Computed values

The (11-20) surface plane of magnesium phosphide (#164) (d_slab = 10.3 Å) was studied in vdW-DF-cx (remark: doubtful: it includes the strain energy of another functional's geometry), where its γ_surf equals 1.10 J m-2. Within MACE-MPA-0 (machine-learned potential), the (110) surface plane of ordered Mg0.75Zn0.25O (#123) (d_slab = 6.3 Å) is found to have a γ_surf of 0.75 J m-2. The (100) surface plane of TiMoSi2 (#31) (d_slab = 7.9 Å) was studied in GGA-PBEsol, where its γ_surf equals 2.20 J m-2. Within LDA, the (010) surface plane of HfZr2N3 (#71) (d_slab = 4.5 Å) (remark: doubtful: it includes the strain energy of another functional's geometry) is found to have a γ_surf of 1.89 J m-2. The (0001) surface plane of phenacite-type germanium nitride (d_slab = 7.8 Å) was studied in PET-OMat-S (machine-learned potential), where its γ_surf equals 1.95 J m-2. Within MACE-MPA-0 (machine-learned potential), the (100) surface of Ru2PSb (Pmn21) (7.9 Å film) is found to have a γ_surf of 1.19 J m-2. The (10-10) surface plane of Hf3As2S3 (#189) (d_slab = 18.6 Å) was studied in GGA-PBE, where its γ_surf equals 1.33 J m-2. The (001) surface plane of chromium monoboride (#63) (d_slab = 4.3 Å) was studied in MACE-MPA-0 (machine-learned potential), where its γ_surf equals 3.71 J m-2. Within PET-MAD-S 1.6 (machine-learned potential), the (110) surface plane of Ti2CN (#123) (d_slab = 6.4 Å) is found to have a γ_surf of 1.67 J m-2. The (11-20) surface plane of TiRh (#187) (d_slab = 5.7 Å) was studied in WC (remark: doubtful: it includes the strain energy of another functional's geometry), where its γ_surf equals 1.87 J m-2. The (11-20) surface plane of NaCrSSe (#160) (d_slab = 7.4 Å) was studied in GGA-PBE, where its γ_surf equals 0.66 J m-2. Within CHGNet 0.3.0 (machine-learned potential), the (111) surface plane of bcc iron (#229) (d_slab = 7.3 Å) is found to have a γ_surf of 1.73 J m-2. Experimentally, Fe (Im-3m) has a mean surface energy of 1.95 J/m². The (001) surface plane of manganese diselenide (#205) (d_slab = 8.7 Å) was studied in PET-OMat-S (machine-learned potential) (remark: not the ground state), where its γ_surf equals 0.56 J m-2. The (010) surface of monoclinic NaOH (P21/m) (6.7 Å film) was studied in GGA-PBEsol, where its γ_surf equals 0.41 J m-2. Within rSCAN, the (11-20) surface plane of SrMg2N2 (#164) (d_slab = 5.5 Å) (remark: doubtful: it includes the strain energy of another functional's geometry) is found to have a γ_surf of 1.55 J m-2. The (11-20) surface plane of PtCoO2 delafossite (d_slab = 8.6 Å) was studied in r²SCAN+rVV10 (remark: doubtful: it includes the strain energy of another functional's geometry), where its γ_surf equals 2.31 J m-2. The (100) surface plane of In2AlAs2Sb (#44) (d_slab = 8.7 Å) was studied in SevenNet-l3i5 (machine-learned potential), where its γ_surf equals 0.42 J m-2. Within PET-OMat-S (machine-learned potential), the (111) surface plane of Rb2SbCl6 (#225) (d_slab = 11.7 Å) is found to have a γ_surf of 0.03 J m-2. Within optB88-vdW, the (10-10) surface plane of wurtzite aluminum phosphide (#186) (d_slab = 10.0 Å) (remark: doubtful: it includes the strain energy of another functional's geometry) is found to have a γ_surf of 1.00 J m-2. Within PET-OMat-S (machine-learned potential), the (010) surface plane of Sc2AlN3 (#15) (d_slab = 4.6 Å) is found to have a γ_surf of 2.69 J m-2. The (001) surface plane of platinum (d_slab = 5.9 Å) was studied in RPBE (remark: doubtful: it includes the strain energy of another functional's geometry), where its γ_surf equals 1.58 J m-2. Experimentally, Pt (Fm-3m) has a mean surface energy of 2.28 J/m² (at the melting point). The (11-20) surface plane of ordered Ga0.8Al0.2P (#160) (d_slab = 3.9 Å) was studied in GGA-PBEsol, where its γ_surf equals 0.73 J m-2. The (110) surface plane of orthorhombic tridymite (silica) (#20) (d_slab = 13.2 Å) was studied in GGA-PBE, where its γ_surf equals 1.76 J m-2. Measurements on SiO2 (phase not stated) find a mean surface energy of 0.287 J/m². Within r²SCAN, the (110) surface plane of thallium lead iodide (#63) (d_slab = 13.1 Å) is found to have a γ_surf of 0.18 J m-2. Within LDA, the (010) surface plane of niobium(V) oxide (#59) (d_slab = 19.3 Å) is found to have a γ_surf of 0.86 J m-2. Within MACE-MPA-0 (machine-learned potential), the (0001) surface plane of Ni2In3 (#164) (d_slab = 10.5 Å) is found to have a γ_surf of 0.90 J m-2. Within LDA, the (110) surface plane of zinc-blende tantalum carbide (d_slab = 17.0 Å) (remark: doubtful: it includes the strain energy of another functional's geometry) is found to have a γ_surf of 2.54 J m-2. As measured, TaC (phase not stated) has a mean surface energy of 1.29 J/m² (1373 K). The (001) surface of pyrite-type SiP2 (Pa-3) (5.7 Å film) was studied in PET-OMat-S (machine-learned potential), where its γ_surf equals 0.42 J m-2. Within GGA-PBE, the (11-20) surface plane of ordered W0.5Mo0.5N (#156) (d_slab = 8.8 Å) is found to have a γ_surf of 1.19 J m-2. The (110) surface of Ca3BN3 (P4/mmm) (7.6 Å film) was studied in optB88-vdW (remark: doubtful: it includes the strain energy of another functional's geometry), where its γ_surf equals 0.88 J m-2. The (001) surface plane of Hf3Co2Ge3 (#63) (d_slab = 13.2 Å) was studied in GGA-PBEsol, where its γ_surf equals 1.92 J m-2. Within GGA-PBEsol, the (001) surface plane of Mn2CoO3 (#71) (d_slab = 17.8 Å) is found to have a γ_surf of 1.41 J m-2.